We ran r²SCAN on rhombohedral HgCdSTe(11-20) surface in R3m (t_film = 8.9 Å) and found that its surface energy γ is 0.19 J/m2.
When monoclinic Mg3ZnO4(010) surface in C2/m (t_film = 6.0 Å) is calculated with PET-OMat-S (machine-learned potential), the surface energy γ is 1.84 J/m2.
When tetragonal SrNi2Ge2(100) surface in I4/mmm (t_film = 8.4 Å) is calculated with GGA-PBE, the surface energy γ is 0.97 J/m2.
We ran LDA on hexagonal ScBC(11-20) surface in P6_3/mmc (t_film = 4.4 Å) (remark: doubtful: it includes the strain energy of another functional's geometry) and found that its surface energy γ is 2.87 J/m2.
When the (001) surface of Co2Si in Pnma (10.5 Å film) is calculated with GGA-PBEsol, the surface energy γ is 2.65 J/m2.
We ran LDA on the (11-20) surface of In2AlSb2As in P3m1 (4.4 Å film) (remark: doubtful: it includes the strain energy of another functional's geometry) and found that its surface energy γ is 0.50 J/m2.
We ran GGA-PBE on trigonal HfTi2N3(10-10) surface in P-3m1 (t_film = 10.7 Å) and found that its surface energy γ is 2.46 J/m2.
We ran Buckingham (force field) on orthorhombic TiO2(001) surface in Pnma (t_film = 13.5 Å) and found that its surface energy γ is 0.73 J/m2. In the lab, TiO2 (rutile, P42/mnm) shows a mean surface energy of 2.2 J/m² (anhydrous surface).
We ran r²SCAN on rhombohedral CuAl3(010) surface in R-3m (t_film = 4.2 Å) (remark: doubtful: it includes the strain energy of another functional's geometry) and found that its surface energy γ is 1.18 J/m2.
When rhombohedral CdHfO3(11-20) surface in R3c (t_film = 8.3 Å) is calculated with r²SCAN, the surface energy γ is 1.41 J/m2.
When orthorhombic SrBiO2Cl(100) surface in Cmcm (t_film = 8.5 Å) is calculated with GGA-PBEsol, the surface energy γ is 0.97 J/m2.
We ran PET-OMat-S (machine-learned potential) on cubic MnGa(001) surface in P2_13 (t_film = 4.7 Å) and found that its surface energy γ is 1.05 J/m2.
When the (001) surface of SrCaSi in Pnma (9.1 Å film) is calculated with PET-OMAD-S (machine-learned potential), the surface energy γ is 0.60 J/m2.
We ran LDA on bcc In(001) surface (t_film = 9.3 Å) (remark: doubtful: it includes the strain energy of another functional's geometry) and found that its surface energy γ is 0.58 J/m2. In experiments on In (phase not stated), the mean surface energy is 0.674 J/m² (high temperature, printed temperature unit doubtful).
We ran SevenNet-l3i5 (machine-learned potential) on face-centered cubic Rh(111) surface (t_film = 8.9 Å) and found that its surface energy γ is 1.55 J/m2.
We ran PET-OMat-S (machine-learned potential) on orthorhombic CSi2(100) surface in Imm2 (t_film = 8.0 Å) and found that its surface energy γ is 1.62 J/m2.
We ran GGA-PBE on the (0001) surface of Li2AgGe in R-3m (14.4 Å film) and found that its surface energy γ is 0.49 J/m2.
When orthorhombic Cd2ZnS2Se(100) surface in Imm2 (t_film = 4.1 Å) is calculated with GGA-PBEsol, the surface energy γ is 0.34 J/m2.
When the (100) surface of Mg2SnSiN4 in I-4 (4.7 Å film) is calculated with LDA (remark: doubtful: it includes the strain energy of another functional's geometry), the surface energy γ is 1.77 J/m2.
We ran SevenNet-l3i5 (machine-learned potential) on monoclinic RuNiGeSi(001) surface in P2_1 (t_film = 14.3 Å) and found that its surface energy γ is 1.20 J/m2.
We ran r²SCAN on the (110) surface of YCu in Pm-3m (7.4 Å film) (remark: doubtful: it includes the strain energy of another functional's geometry) and found that its surface energy γ is 1.20 J/m2.
When the (001) facet of monteponite (CdO) (t_film = 9.4 Å) is calculated with WC (remark: doubtful: it includes the strain energy of another functional's geometry), the surface energy γ is 0.69 J/m2. Experimentally, CdO (Fm-3m) has a mean surface energy of 0.5 J/m² (rough surface enthalpy from heat of dissolution of powder, heat of solution calorimetry).
We ran PW91 on thortveitite-type In2Si2O7(110) surface (t_film = 10.4 Å) (remark: doubtful: it includes the strain energy of another functional's geometry) and found that its surface energy γ is 0.82 J/m2.
We ran GGA-PBE on the (11-20) surface of AgIn in P3m1 (8.2 Å film) and found that its surface energy γ is 0.38 J/m2.